Computed values

Formula	System	Functional	Remark	Result
a-Ga-Zn-O (cation ratio Ga:Zn = 2:1)	O atom (neighbours Ga at 1.81 Å (which has 4 O), Zn at 1.89 Å (3 O), Zn at 1.96 Å (4 O); 3.1 Å from the defect) at an O vacancy (charge +1; the missing O was bonded to 2 Ga and 1 Zn; nearest metals Zn at 1.9 Å, Ga at 2.1 Å, Ga at 2.3 Å, Ga at 3.5 Å and Zn at 3.8 Å)	r2SCAN	a learned potential made the glass; this form is never the stable one in HSE06	net s spin on the atom (in its PAW sphere) 0.006 electrons; net p spin on the atom (in its PAW sphere) 0.052 electrons
amorphous InGaZnO_x (In/Ga/Zn molar ratio 10/1/1)	O atom (bonded to 4 In; 2.88 Å from the defect) at interstitial H (charge +1; as a hydroxyl; nearest metals In at 2.6 Å, In at 2.7 Å, In at 2.8 Å, Ga at 3.0 Å and In at 3.2 Å)	LAK on r2SCAN geometries	such values missed their lab check; a learned potential made the glass	quadrupole coupling C_Q of ¹⁷O 3.09 MHz
amorphous InGaZnO4 with a low mass density of 5.24 g cm⁻³	O atom (of those within 4 Å) whose 1s level changes most at an O vacancy holding one H (charge -1; with two electrons trapped on metals)	LAK ΔSCF on r2SCAN geometries	not checked against measurements; a learned potential made the glass; without the cell's charged background, about 0.2 eV higher per unit of positive charge; some sites may ionize in a larger cell; some sites include a lasting rearrangement of the glass; most sites are probably less stable than at charge +1	core-level O 1s binding-energy shift (relative to its element's mean in the defect-free film, mean over 24 sites) -0.27 eV; core-level O 1s binding-energy shift (relative to its element's mean in the defect-free film, lowest of 24 sites) -1.03 eV; core-level O 1s binding-energy shift (relative to its element's mean in the defect-free film, highest of 24 sites) 0.48 eV; core-level O 1s binding-energy shift (relative to its element's mean in the defect-free film, mean over the 3 sites where it's bonded to 2 Ga and 1 Zn) -0.27 eV; core-level O 1s binding-energy shift (relative to its element's mean in the defect-free film, mean over the 3 sites where it's bonded to 2 In and 1 Ga) -0.21 eV; core-level O 1s binding-energy shift (relative to its element's mean in the defect-free film, mean over the 3 sites where it's bonded to 1 In and 2 Ga) -0.26 eV
Mo(100) slab with a single Ru-for-Mo substitution at 3.0 Å depth	-	RPBE on rescaled rev-vdW-DF2 geometries	the same calculation in rev-vdW-DF2 missed its lab check on pure metals	substitution energy (Ru taken from solid Ru, Mo returned to solid Mo) 0.57 eV; segregation energy (from the like site 4.6 Å deep, negative if this site is favored) 0.18 eV